First-principles data

SiH2Cl2 adsorbed on Si-terminated NbSi2(10-12) precovered with 16.3 F per nm², 1.53 nm² cell / rev-vdW-DF2 (remark: this method missed its lab check on clean surfaces; the surface itself rearranges; the layer rearranges into a lower form than its reference; it may split as it lands; an adsorbed state may be short-lived; may include a further rebuilding of the surface; it binds differently on the clean surface) / adsorption energy relative to that on the clean surface (positive = destabilized) 0.56 eV
Mo(CH2CHCH2)Cp(CO)2 adsorbed on Mo(321) precovered with 1.8 (Cp) per nm², 1.67 nm² cell / rev-vdW-DF2 (remark: this method missed its lab check on clean surfaces; an adsorbate's ring lies on the surface, and has nearly left its metal; it may split as it lands; an adsorbed state may be short-lived) / adsorption energy relative to that on the clean surface (positive = destabilized) 0.53 eV
NH2NH adsorbed on Ir(111) precovered with 1.9 (Cp) per nm², 1.61 nm² cell / r²SCAN+rVV10//rev-vdW-DF2 (remark: the same calculation in rev-vdW-DF2 missed its lab check on clean surfaces; the layer has a lower arrangement that the search missed; the clean surface's cell may differ in width) / adsorption energy relative to that on the clean surface (positive = destabilized) 0.47 eV
CoCp2 adsorbed on Co/Si-terminated CoSi(100) precovered with 6.4 Cl per nm², 1.56 nm² cell / RPBE//rev-vdW-DF2 (remark: the same calculation in rev-vdW-DF2 missed its lab check on clean surfaces; includes a transfer of charge that depends on the cell, and is probably overstated; it binds differently on the clean surface) / adsorption energy relative to that on the clean surface (positive = destabilized) -0.86 eV